Calculated properties

When the recoil ejection of MoCl2 from the surface of clean Mo(110) + 7.2 Cl/nm² (kick along the outward normal to the group MoCl2 as a whole with ligands that it shared with its neighbours, which has 10 Mo-Mo and 4 Cl-Mo bonds to the surface and whose Mo lies 1.90 Å below the highest atom, 0.84 nm² cell at 0 K) is calculated with r2SCAN molecular dynamics (remark: not checked against measurements), the estimated residual outward kinetic energy of MoCl2 after escape, for a recoil energy of 9.827 eV is 0.40 eV and the estimated residual outward kinetic energy of MoCl2 after escape, for a recoil energy of 14.71 eV is 5.13 eV.